With HSEsol, we obtain for a Pb-for-Si substitution (PbSi) in orthorhombic Pd₅Si (No. 63) (site fraction 1/6) a density of electronic states g(E) within roughly 0.4 eV on either side of the Fermi level of 0.442 states/eV per atom.

With vdW-DF-cx, we obtain for orthorhombic Os₃O₆BrCl₅ (No. 42) (remark: doubtful: it includes the strain energy of another functional's geometry) a formation energy referenced to the I4/mmm phases of OsO₂Cl₂ and OsO₂Br₂ of -0.009 meV/atom.

Calculations on a (100)-oriented tetragonal SnAlZn₂Ba surface (No. 107) (6.9 Å thick film) with r2SCAN yield a calculated bandgap of 0.0 eV.

With rev-vdW-DF2, we obtain for W substituting for Sc (8-fold site) in Sc3NiC4 (Immm) (1 in 12) a density of electronic states g(E) within roughly 0.4 eV on either side of the Fermi level of 0.366 states/eV per atom.